Computed values

## magnesium solute at the Σ11[1-10](113) symmetrical tilt grain boundary in face-centered cubic aluminum, replacing aluminum 1.3 Å from the grain-boundary plane, one solute atom for every 0.93 nm²
r2SCAN meta-GGA results
remark: this method missed its lab check
solute segregation energy, referenced to a substitutional site in bulk Al (negative values favour segregation): 0.03 eV